Simulation summary

crystal	symmetry	case	functional	result	experiment
Pd3 Zn10	Cm	-	r2SCAN meta-GGA	ωp,mid/ωp,max (principal values) 0.92; flat-surface absorptance averaged over the solar spectrum 35 %; light transmittance τv of a layer of thickness 10 nm under daylight illumination 18 %; plasmonic quality factor −ε1/ε2 at 532 nm 0.28; reflectivity at 532 nm 61 %; absolute reflectance anisotropy between polarizations at 532 nm 2 points	-
Ga2SbP	I-42d	-	HSE06 hybrid DFT	calculated Eg 1.62 eV	-
O1 Zn2 Zr4	C2/m	gap: HSE06	PBEsol, with independent particles	thickness needed to block 193 nm light to OD 3 62 nm; film RI at 193 nm 1.59; 193 nm k value of the film 1.75	-
O5 P2	Fdd2	-	r2SCAN+rVV10	formation enthalpy -2.15 eV per atom	formation enthalpy = -3096 kJ/mol for P4O10 (orthorhombic, 298 K)
Bi1 O3 Sc1	C2/c	-	HSE06 hybrid DFT	highest zone-centre vibrational wavenumber from HSE06, excluding the LO shift 667 cm⁻¹; HSE06 IIR of the most intense line 740 km/mol per formula unit; ΣI_IR/V (all modes, HSE06) 76.86 km/mol per Å³; HSE06-calculated ratio of the strongest infrared line's strength to the summed strength of all lines 14 %	-
Ag2 Ge1 Mg1 S4	I4̄	temperature: 300, mass of: Ag, mass: 24.0	Boltzmann equation in r2SCAN, with Ag's mass set to 24	share of κ_lat due to interband phonon tunnelling at 300 K (r2SCAN, Boltzmann equation, mass substitution on one element) 16.61 %; r2SCAN BTE 4ph share of heat-carrying phonon scattering at T = 300 K with mass substitution on one element 28.7 %; Λ50 at 300 K (phonon BTE, r2SCAN, mass of one element changed) 11.8 nm; r2SCAN phonon thermal conductivity in the a direction at 300 K from Boltzmann transport theory with one element's mass artificially altered 1.51 W/(m·K); κL along b at 300 K (r2SCAN, phonon BTE, modified mass for one element) 1.51 W/(m·K); κph ∥ c (300 K, phonon BTE, DFT-r2SCAN, modified mass for one element) 1.39 W/(m·K)	-
Sb1 Se3 Y1	R3m	-	r2SCAN meta-GGA	G-modulus 17 GPa; elastic modulus (E) 41 GPa	-
Cs1 Sb2 Tl4	Cmmm	-	r2SCAN+rVV10	calculated Eg 0.00 eV	-